Within r²SCAN, Nb2RuTiO8 (C222, orthorhombic) (remark: doubtful: it includes the strain energy of another functional's geometry) is found to have an energy of formation of -2.53 eV per atom.
Al8AsP7 (P3m1, trigonal) was studied in RPBE (remark: doubtful: it includes the strain energy of another functional's geometry), where its energy of mixing from AlAs and AlP in the P63mc structure equals 3.008 meV/atom.
Within PBE0, Ac2O2BrCl (P4mm) is found to have a computed band gap of 6.41 eV.
Within GGA-PBE, a vanadium dopant on a titanium site in geikielite (magnesium titanate) (R-3, rhombohedral) (on 1 of 8 sublattice sites) is found to have a substitution energy of 2.48 eV.
Within revPBE+D3(BJ), neutral Cd_Te in cadmium telluride (CdTe) (P3m1, trigonal) (simulation box of 36 atoms) (remark: doubtful) is found to have a net spin moment of the cell of 0.000 μB.
Within LDA, AlInAsSb(11-20) (P3m1, trigonal) (8.6 Å thin film) is found to have an electron affinity of 3.99 eV.
anatase iridium oxide(001) (4.8 Å thin film) was studied in GGA-PBEsol, where its density of states within about 0.2 eV of the Fermi level equals 0.978 states/eV per atom.
Within LDA, HgPbSSe (P3m1, trigonal) is found to have a lattice constant a of 4.283 Å, a lattice constant c of 7.698 Å, a density of 7.046 g/cm³, a mean distance to the nearest neighbour of 2.618 Å and a mean distance from Pb to its 4 nearest neighbours of 2.831 Å.
Within revPBE, YKS2(11-20) (R-3m, rhombohedral) (10.1 Å thin film) is found to have an ionization potential of 4.34 eV.
rutile-type chromium dioxide(100) (4.4 Å thin film) was studied in LDA, where its density of states within about 0.2 eV of the Fermi level equals 0.370 states/eV per atom, its spin polarisation near the Fermi level equals 100 % and its largest spin moment on one atom equals 2.178 μB.
Within LDA, MoTiN2(10-10) (P-3m1, trigonal) (9.8 Å thin film) is found to have a work function of 4.50 eV.
Within GGA-PBE, AlBiLa2O6 (R-3, rhombohedral) is found to have a mean electronic relative permittivity of 5.309 and a long-wavelength refractive index (mean over directions) of 2.304.
Within GGA-PBEsol, a neutral N vacancy (site 1 of 4) in Hf8N5 (P-4m2) (26-atom cell) is found to have a density of states within about 0.4 eV of the Fermi level of 0.518 states/eV per atom.
Within r²SCAN, TiZrSi4 (Pm) is found to have a volume of 15.5 Å³ per atom.
Within HSEsol, the (0001) surface plane of tellurium (Te) (P3_121, trigonal) (6.0 Å thin film) is found to have a computed smallest direct gap of 1.133 eV. Experimentally, bulk Te (P3121) has a band gap of 0.33 eV (0 K).
Mo3WSeTe7 (P3m1, trigonal) was studied in r²SCAN, where its computed widest gap near the Fermi level equals 0.440 eV and its computed gap between filled and empty levels equals 0.440 eV.